Compound; Space group; Method; Volume per atom [Å³ per atom]
SnGe3C2; P3m1; DFT (PBEsol); 16.8